First-principles data

DFT-PBEsol gives MgTi2W [P4/mmm] an enthalpy of formation of 0.05 eV atom⁻¹.

DFT-r2SCAN gives Cs₂ZrF₆ (cesium zirconium fluoride) [P3̄m1] a lowest zone-centre optic mode frequency (negative when imaginary) of 58.55 cm^-1.

DFT-HSE06 gives B₂NP [P4̄m2] (remark: without LO-TO splitting) a top zone-centre optical mode of 1015 cm^-1.

DFT (LDA) predicts that CaCu₂Zn₂ intermetallic [I4/mmm] has a cell volume per atom of 16.0 Å³ per atom.

optB86b-vdW gives PbB₂S₃F₂ [P31m] a CBM effective mass of 1.04 m_0.

DFT-PBEsol predicts that YInS₃ (yttrium indium sulfide) [Pnma] (remark: doubtful) has a harmonic average of the effective mass of holes over crystal directions of 0.573 m_0.

r2SCAN+D3(BJ) gives Y₃Cu₂PdIn₃ intermetallic [P6̄2m] a cell volume per atom of 20.9 Å³ per atom.

DFT-r2SCAN gives greenockite (CdS) (under uniaxial strain of +1% in the [112̄0] direction) an elastic strain energy of 0.313 meV per atom and a uniaxial stress (tension positive) of 0.476 GPa.

vdW-DF-cx predicts that NaAsSe₂ [R3̄m] has a single-crystal elastic constant C33 of 59.67 GPa, a single-crystal elastic constant C44 of 25.83 GPa, a Voigt-Reuss-Hill Poisson ratio ν_VRH of 0.234, a polycrystalline longitudinal sound velocity of 4.116 km/s, a transverse sound velocity vt of the polycrystalline aggregate of 2.424 km/s and a θD^el of 278.4 K.

PET-OMAD-S (machine-learned potential) gives Zr₄Pt₄PbGeSn₂ [Cm] an incompressibility of 136 GPa.

PET-OMAD-S (machine-learned potential) predicts that HgGaSe₂ (mercury gallium selenide) [R3̄m] has a single-crystal elastic constant C44 of 21.46 GPa, a Voigt-Reuss-Hill Poisson ratio ν_VRH of 0.344, a polycrystalline longitudinal sound velocity of 3.403 km/s, a transverse sound velocity vt of the polycrystalline aggregate of 1.660 km/s and a θD^el of 200.4 K.

MACE-MPA-0 (machine-learned potential) predicts that TaNiSi (tantalum nickel silicide) [P6̄2m] (remark: without LO-TO splitting) has a top zone-centre optical mode of 364 cm^-1.